| Formula | Space group | Case | Functional | Result |
|---|---|---|---|---|
| Cs2Mo3As3 (10-10) | P-6m2 | outermost layer 2 Cs, subsurface As and, on the other side, outermost layer Cs, subsurface As | r²SCAN+rVV10 | mean surface energy 0.46 J/m²; mean tensile surface stress averaged over directions 0.3 N/m |
| HoFe4Al8 (101) | I4/mmm | outermost layer HoFe2Al2, subsurface Al and, on the other side, outermost layer Al, subsurface Al and Fe2Al2 | DFT (r2SCAN) | mean surface energy 1.88 J/m²; mean tensile surface stress averaged over directions 0.6 N/m |
| Y3PdPt2In3 (11-20) | P-62m | outermost layer 2 In, subsurface PdPt2 and, on the other side, outermost layer In, subsurface 2 Y | DFT (r2SCAN) | mean surface energy 1.32 J/m²; mean tensile surface stress averaged over directions 1.2 N/m |
| Sc2AuGa2 | P4/mbm | (110) surface, ending in half a plane of Sc over 2 Au and, on the other side, ending in half a plane of Sc over Ga | DFT (r2SCAN) | mean surface energy 1.62 J/m²; mean tensile surface stress averaged over directions 0.7 N/m |
| Zr2Au2In | P4/mbm | (110) surface, ending in 2 In over Zr and, on the other side, ending in Zr over Au | DFT (r2SCAN) | mean surface energy 1.60 J/m²; mean tensile surface stress averaged over directions 1.8 N/m |
| Sc2Mg2PtAuZn2 (100) | P-4m2 | outermost layer ScMgAuZn, subsurface ScMgPtZn and, on the other side, outermost layer ScMgPtZn, subsurface ScMgAuZn | DFT (r2SCAN) | mean surface energy 1.23 J/m²; mean tensile surface stress averaged over directions 1.1 N/m |
| AgAlTeSe | I212121 | (101) surface, ending in Ag over Se and, on the other side, ending in Te over Al | r²SCAN+rVV10 | mean surface energy 0.50 J/m²; mean tensile surface stress averaged over directions 0.0 N/m |
| BiRu2O7 (011) | I2_12_12_1 | outermost layer half a layer of O, subsurface O, pattern: 2 of 2 that end so | DFT (r2SCAN) | mean surface energy 0.67 J/m²; mean tensile surface stress averaged over directions 0.3 N/m |
| CuAuSn (110) | I4/mmm | outermost layer Cu, subsurface AuSn and, on the other side, outermost layer AuSn, subsurface Cu | DFT (r2SCAN) | mean surface energy 0.82 J/m²; mean tensile surface stress averaged over directions 0.4 N/m |
| UCoGa | P-62m | (0001) surface, ending in U3Co over Co2Ga3 and, on the other side, ending in Co2Ga3 over U3Co | DFT (r2SCAN) | mean surface energy 1.88 J/m²; mean tensile surface stress averaged over directions 2.1 N/m |
| BiMgO3 (01-12) | R3 | outermost layer O, subsurface O and BiMg and, on the other side, outermost layer 2 O, subsurface Bi | DFT (r2SCAN) | mean surface energy 0.62 J/m²; mean tensile surface stress averaged over directions 1.5 N/m |
| PrTi2Al20 (111) | Fd-3m | outermost layer 3 Al, subsurface TiAl3 and, on the other side, outermost layer Pr, subsurface 3 Al | DFT (r2SCAN) | mean surface energy 1.13 J/m²; mean tensile surface stress averaged over directions 2.1 N/m |
| Pt3Cd (110) | Cmmm | outermost layer PtCd, subsurface 2 Pt and, on the other side, outermost layer 2 Pt, subsurface PtCd | DFT (r2SCAN) | mean surface energy 1.37 J/m²; mean tensile surface stress averaged over directions 3.8 N/m |
| Bi2NiCoO6 (001) | P2_1/c | outermost layer 2 O, subsurface NiCo and, on the other side, outermost layer Bi2O2, subsurface 2 O | DFT (r2SCAN) | mean surface energy 0.80 J/m²; mean tensile surface stress averaged over directions 1.4 N/m |
| hexagonal perovskite Ba5Nb4O15 (01-11) | - | outermost layer BaO2, subsurface O and, on the other side, outermost layer O, subsurface Ba | DFT (r2SCAN) | mean surface energy 1.00 J/m²; filled surface states above valence top 0.68 eV; mean tensile surface stress averaged over directions 1.2 N/m |
| Sc2NiIrAl4 (102) | Amm2 | outermost layer Sc, subsurface Al | DFT (r2SCAN) | mean surface energy 1.76 J/m²; mean tensile surface stress averaged over directions 0.8 N/m |